Calculated properties

PbSnFe2 (space group Imm2, No. 44); hybrid DFT (HSE06); cell volume per atom 20.4 Å³ per atom
WTa4 (space group R-3m, No. 166); EAM (force field); cell volume per atom 17.5 Å³ per atom
MnRb2I4 (space group I4/mmm, No. 139); MACE-MPA-0 (machine-learned potential); cell volume per atom 45.0 Å³ per atom
TaS2H (space group R3m, No. 160); optB88-vdW; cell volume per atom 15.3 Å³ per atom
RhMoTaTi (space group F-43m, No. 216); PET-OMAD-S (machine-learned potential); cell volume per atom 15.4 Å³ per atom
AlGaIn2P3Sb (space group Cm, No. 8); DFT (LDA); cell volume per atom 24.2 Å³ per atom
Ca5Pd (space group P-62m); HSE03; cell volume per atom 34.8 Å³ per atom
ZnCu6Pd (space group P4/mmm, No. 123); DFT (PBEsol); cell volume per atom 12.0 Å³ per atom
Al4NP2As (space group R3m); AM05; cell volume per atom 18.4 Å³ per atom
Co2AgBO4 (space group I-42m, No. 121); DFT (r2SCAN) (remark: not the ground state); cell volume per atom 10.3 Å³ per atom
Zn2SSe (space group P3m1, No. 156), under biaxial strain of +1% in the (0001) plane; DFT (PBEsol); cell volume per atom 21.1 Å³ per atom
PbHfSe3Te (space group P3m1, No. 156); rVV10; cell volume per atom 28.7 Å³ per atom
TiAgNaF6 (space group P312, No. 149); AM05; cell volume per atom 15.3 Å³ per atom
Al3B2As5 (space group R3m, No. 160), under biaxial strain of +1.2% in the (10-10) plane; DFT (r2SCAN); cell volume per atom 19.5 Å³ per atom
Sc4Sb3Se (space group Pm-3m, No. 221); r2SCAN+SOC; cell volume per atom 24.3 Å³ per atom
SrGaP (space group P4/nmm); MACE-MPA-0 (machine-learned potential); cell volume per atom 27.3 Å³ per atom
HgNa2K2As2 (space group R-3m, No. 166); PET-MAD-S 1.6 (machine-learned potential); cell volume per atom 33.5 Å³ per atom
SnAlS2 (space group R-3m, No. 166); OFR2; cell volume per atom 20.8 Å³ per atom
Al2PSb (space group P3m1), at 2 GPa; GAM; cell volume per atom 24.4 Å³ per atom
Cs2CaS2O8 (space group R-3m); DFT (LDA); cell volume per atom 14.8 Å³ per atom
Zn2CaBaSi2 (space group P-3m1, No. 164); DFT (r2SCAN); cell volume per atom 23.8 Å³ per atom
Co4As3PSeS3 (space group R3); DFT (r2SCAN); cell volume per atom 14.4 Å³ per atom
Zn5S3Se2 (space group C2); DFT (r2SCAN); cell volume per atom 20.8 Å³ per atom
Ti2CSi (space group Pmc21); DFT (LDA); cell volume per atom 11.4 Å³ per atom